Co2RhIrZr4 [Amm2]; MACE-MPA-0 (machine-learned potential); bulk modulus: 138 GPa
Ni7Pt2Fe3 [P-4m2]; MACE-MPA-0 (machine-learned potential); formation energy: -0.1 eV/atom
RuCaSrH6 [F-43m]; SevenNet-0 (machine-learned potential); volume: 11 Å³/atom
Ga7As2Sb5 [Cm], Sn at the Sb position (site 5 of 5), 1 out of 15; DFT (r2SCAN); lattice constant a: 7.357 Å; lattice constant b: 4.246 Å; lattice constant c: 24.41 Å; mean distance from the doped site to its 4 nearest neighbours: 2.602 Å; change in volume per atom: -0.066 %
AlPt3 [P4/mbm], Au at the Al position, 1 out of 8; hybrid DFT (HSE06); density of states within about 0.4 eV of the Fermi level: 0.523 states/eV per atom
ReSeTe (110) [F-43m], slab thickness = 9.0 Å; PET-MAD-S 1.6 (machine-learned potential); surface energy: 1.1 J/m2
SnPb3S4 [Pm], Bi at the Sn position, 1 out of 4; rVV10; lattice constant a: 6.015 Å; lattice constant b: 4.239 Å; lattice constant c: 8.498 Å; mean distance from the doped site to its 6 nearest neighbours: 2.942 Å; change in volume per atom: 0.017 %
ZrRhCuSi2 [I-4m2], (100) surface, 7.5 Å film; DFT (LDA); density of states within about 0.2 eV of the Fermi level: 0.735 states/eV per atom
MgCdZn4O6, (100) film, about 13 Å thick ({001} on the underlying tetragonal axes), with Cu for the outermost Zn; PBEsol+DMFT; largest lasting moment of a d shell in the paramagnet: 0.557 μB; largest instantaneous moment of a d shell: 0.929 μB; mass enhancement of the quasiparticles: 1.584
Cu4MnS5 (100) [I-4], slab thickness = 4.0 Å; vdW-DF2; density of states within about 0.2 eV of the Fermi level: 0.423 states/eV per atom; spin polarisation near the Fermi level: 18.38 %; largest spin moment on one atom: 1.851 μB
cesium uranate (Cs2UO4) [I4/mmm], Nb at the U position, 1 out of 5; DFT-PBEsol; lattice constant a: 4.310 Å; lattice constant c: 14.89 Å; mean distance from the doped site to its 2 nearest neighbours: 1.932 Å; change in volume per atom: -2.361 %
AgMgSr6 (100) [I4/mmm], slab thickness = 11.4 Å; DFT-PBEsol (remark: doubtful); density of states within about 0.2 eV of the Fermi level: 1.073 states/eV per atom
RuAsP [P2/m], S at the P position, 12.5% S-doped; optB88-vdW; calculated gap between filled and empty levels: 0.000 eV
MgZnO2 [Pmc21], neutral H interstitial, 32-atom cell, from the pure elements; DFT-PBEsol; formation energy: 1.5 eV
beta-molybdenum digermanide, Mn at the Ge position, 25% Mn-doped; HSEsol; density of states within about 0.4 eV of the Fermi level: 0.403 states/eV per atom; spin polarisation near the Fermi level: 52.79 %; net spin moment of the cell: 3.208 μB; largest spin moment on one atom: 4.075 μB
CuO [I4/m], (100) surface, 10.3 Å film; DFT (r2SCAN); work function: 4.7 eV; vs measured: CuO (C2/c): work function = 5.34 eV (photoelectric threshold of semiconductor, surface possibly not fully clean)